Within LAK on r2SCAN geometries, an O atom (bonded to 1 In and 2 Ga at 1.85 to 2.14 Å) in amorphous In-Ga-Zn-O (In:Ga:Zn = 4:2:3) (pristine structure from quench run 6) (remark: such values missed their lab check; a learned potential made the glass) is found to have a ¹⁷O quadrupole coupling constant (C_Q) of 4.44 MHz. the gas-phase reaction HfCp(NMe2)3 + H2O → HfCp(NMe2)2(OH) + HNMe2 was studied in CCSD(T)//PBE0-D3(BJ) (remark: not checked against measurements; the reactants first form a complex; the barrier from the reactants' complex may be much higher), where its ΔH‡ (298 K), one step, relative to separated reactants equals -9.7 kJ mol⁻¹. Within rev-vdW-DF2, the CH₃CH(CH₃)NCHCHNH adsorbate on the Ni/Si-terminated NiSi(111) facet (remark: the surface itself rearranges) is found to have a shortest interfacial N–Si bond, adsorbate N to surface Si of 1.77 Å, a shortest interfacial C–Si bond, adsorbate C to surface Si of 1.93 Å, a shortest interfacial N–Ni bond, adsorbate N to surface Ni of 2.09 Å, a longest intra-adsorbate C-C bond length of 1.55 Å and a longest C–N bond in the adsorbed species of 1.49 Å. A Zr atom (bonded to 6 O at 1.99 to 2.61 Å; 2.2 Å from the defect's centre; 0.6 Å into the amorphous ZrO2 from the interface) at an O vacancy (charge +2; 0.3 Å into the amorphous Al2O3 from the interface) in a stack of amorphous ZrO2 on amorphous Al2O3 was studied in HSE06 ΔSCF (remark: atoms' shifts narrowly missed their lab check; one small model of the interface; includes a wider rearrangement of the stack; atoms move off their sites; the defect has rebonded away from its first site; not converged with the cell's size), where its zirconium 3d binding energy minus its average over the interior of the amorphous ZrO₂ lacking the defect equals 0.57 eV.